DFT (PBEsol) gives a neutral Pd-on-Cu antisite (site 2 of 2) in CaPd₆Cu₆ (space group C2/m, no. 12) (26-atom supercell) (remark: doubtful: the average over energy may be far from the value at the Fermi level itself, and can even change the other way) an electronic density of states near the Fermi level (within about 0.4 eV) of 0.532 states/eV per atom.

r2SCAN+SOC gives the (11-20) surface of BaPdGe2 (space group R-3m) (4.3 Å film) (remark: doubtful: it includes the strain energy of another functional's geometry) a surface energy of 0.76 J m-2.